{"formula": "surface-bound atomic boron on rhodium (100)", "case": "boron coverage of 1.7 nm⁻², most stable position", "xc": "BEEF-vdW on rescaled rev-vdW-DF2 geometries", "remark": "the same calculation in rev-vdW-DF2 missed its lab check on pure metals", "reaction energy ΔE of BH₃(g) → B(ads) + 3/2 H₂(g) (ΔE < 0 exothermic) [eV]": -2.04}
{"formula": "atomic Si on the Ru(10-11) surface", "case": "1.5 Si atoms/nm², most stable site", "xc": "RPBE on rescaled rev-vdW-DF2 geometries", "remark": "the same calculation in rev-vdW-DF2 missed its lab check on pure metals", "ΔE_ads(Si) with respect to solid Si, exothermic negative [eV]": -1.71}
{"formula": "one CH₄ molecule on suspended monolayer hexagonal BN with a 13-atom hole of the three rings around one B whose 9 rim atoms are each passivated by one H", "xc": "RPBE-D3(0) on r2SCAN+rVV10 geometries", "remark": "r2SCAN+rVV10 missed its lab check on the few such cases measured", "adsorption energy (in its physisorption well on the way out, negative if bound) [eV]": -0.224, "adsorption energy (in its physisorption well on the way in, negative if bound) [eV]": -0.221}